First-principles data

Ca3Ag3As2P (space group P-62m, No. 189) by HSEsol (remark: doubtful: it includes the strain energy of another functional's geometry) => excess enthalpy over a mechanical mixture of P-62m CaAgAs and P-62m CaAgP 5.458 meV/atom